First-principles data

Q: What does PBE give for LiAg2Ga (Fm-3m) (remark: doubtful: the k-mesh, or the interpolation on it, may be too coarse)?
A: The density of states within about 0.4 eV of the Fermi level is 0.254 states/eV per atom.

Task: estimate the PBEsol result for an O-for-N substitution in MoN (molybdenum mononitride) (P6_3/mmc, No. 194) (1 out of 16).
Answer: density of states within about 0.4 eV of the Fermi level 0.444 states/eV per atom

Task: estimate the PBE result for neutral O at an interstitial site in V2H (divanadium hydride) (I4_1/amd, No. 141) (simulation box of 24 atoms).
Answer: density of states within about 0.4 eV of the Fermi level 0.601 states/eV per atom

Q: What does LAK give for Au2 I2 P1 Te3 (Pm, No. 6) (with -1% equibiaxial strain parallel to (001) in the ordered crystal's frame)?
A: The density of states within about 0.4 eV of the Fermi level is 0.334 states/eV per atom.